Task: estimate the GGA-PBE result for the (100) surface plane of ordered Ba0.5Sr0.5ZrO3 (space group #121) (11.8 Å thick).
Answer: surface energy γ 1.01 J/m2

Q: What does r²SCAN give for SnZrGeSiO8 (space group #44)?
A: The formation energy is -2.43 eV/atom.

Task: estimate the r²SCAN result for a neutral Se interstitial in Sn2SeTe (space group R-3m) (28-atom cell, from the pure elements) (remark: doubtful: it includes the strain energy of another functional's geometry).
Answer: ΔEf 1.96 eV

Q: What does GGA-PBE give for the (101) surface plane of CoSc2 (space group #140) (4.2 Å thick)?
A: The electron work function is 3.21 eV.